First-principles data

Task: estimate the PET-MAD-S 1.6 (machine-learned potential) result for stannite-type Cu₂CdSnSe₄.
Answer: formation energy -0.45 eV/atom

Q: What does r2SCAN give for tetragonal WRuCu intermetallic in I4mm?
A: The formation energy is 0.19 eV/atom.

Q: What does PBEsol give for tetragonal scandium iron carbide ScFeC₂ in P4/nmm?
A: The formation energy is -0.36 eV/atom.

Task: estimate the r²SCAN-L result for orthorhombic Rb₂Zn₃Cd₅P₂As₄ in Fmm2 (remark: doubtful: it includes the strain energy of another functional's geometry).
Answer: formation energy -0.29 eV/atom